Calculated properties

DFT-r2SCAN run on tetragonal La2Pd3TiGe4 [P-4m2, No. 115], neutral vacant Pd site (Va_Pd) (4-fold site), vs. pure elements, 30 atoms/cell finished: defect formation energy = 2.68 eV